First-principles data

Mg4Zn3 (R-3, #148) | r²SCAN | average DOS within approximately ±0.4 eV of the Fermi level: 0.294 states/eV per atom
Sn3Sb4 (P-43m, #215), neutral vacant Sb site, 28-atom simulation cell | HSE06 | theoretical ε(lowest unoccupied) − ε(highest occupied): 0.000 eV
Hf2TaS3Te3 (Cm, #8), isolated sheet, 2-layer slab | HSE06+D3(BJ) (remark: doubtful) | work function Φ: 4.67 eV
Ti2V2ZnAlC2 (Imm2, #44) | optPBE-vdW | average DOS within approximately ±0.4 eV of the Fermi level: 0.539 states/eV per atom
HfZr2Pd4As4 (P1, #1) | r²SCAN | average DOS within approximately ±0.4 eV of the Fermi level: 0.204 states/eV per atom
SnGe2As4 (P-42m, #111), Ga incorporated on the Ge sublattice, substitution level 1/8 | r2SCAN+rVV10 | theoretical ε(lowest unoccupied) − ε(highest occupied): 0.000 eV
MgFePd6 (P4/mmm, #123), In incorporated on the Mg sublattice, substitution level 1/4 | PBEsol | unit-cell parameter a: 3.871 Å | c: 7.749 Å | average distance from the impurity site to the 12 nearest atoms: 2.786 Å | relative variation of the volume per atom: 0.673 %
ZrNbFe2Co2 (Imm2, #44) | PET-OMat-S (machine-learned potential) | VRH shear modulus G: 67.62 GPa | aggregate Young's modulus Y (VRH): 176.3 GPa | highest zone-center phonon frequency of the computed cell: 330.4 cm^-1 | alloy formation enthalpy from the F-43m parent compounds ZrNbCo4 and ZrNbFe4: 1.308 meV per atom | Poisson's ratio (Voigt–Reuss–Hill average): 0.304 | aggregate compressional wave velocity VP: 5.328 km/s